* CrTiNbN3 (space group P3m1), -3% biaxial strain in the (0001) plane, other dimensions held: DFT (PBEsol) calculated band gap E$_{g}$ 0.00 eV
* BN (space group #216): GW (G0W0 from PBE) calculated band gap E$_{g}$ 6.10 eV [lab value: band gap 6.4 eV (zincblende, 300 K, indirect)]
* double perovskite Ba$_{2}$ScNbO$_{6}$ (space group #225): DFT (PBEsol) calculated band gap E$_{g}$ 2.75 eV
* InB$_{2}$N$_{2}$Sb (space group #156), 6 GPa: rev-vdW-DF2 calculated band gap E$_{g}$ 0.00 eV
* LiScS$_{2}$ (space group #166), biaxially strained by -3% in the (0001) plane, cell otherwise fixed: DFT (PBEsol) calculated band gap E$_{g}$ 1.01 eV
* ZnS (space group #156), (0001) in-plane biaxial strain of -3.6%: HSE06@PBE calculated band gap E$_{g}$ 3.34 eV [lab value: unstrained ZnS (phase not stated): band gap 3.67 eV (bulk)]
* HfSiO$_{4}$ (space group #65), +3% [010]/[100] shear strain: GW (G0W0 from PBE) calculated band gap E$_{g}$ 3.86 eV [lab value: unstrained HfSiO4 (amorphous): band gap 6.0 eV]
* SnGe$_{2}$N$_{4}$ (space group #74): HSE06@PBE calculated band gap E$_{g}$ 1.86 eV
* Al2SbAs (space group P-4m2): WC calculated band gap E$_{g}$ 0.61 eV
* 2H-SiC (space group P63mc): GW (G0W0 from PBE) calculated band gap E$_{g}$ 3.11 eV [lab value: band gap 3.2 eV (2H)]
* VCl$_{2}$ (space group #12): DFT-LDA calculated band gap E$_{g}$ 0.89 eV
* Li$_{2}$AgAs (space group #63), using the Li$_{2}$AgSb cell parameters: DFT (PBE) calculated band gap E$_{g}$ 0.44 eV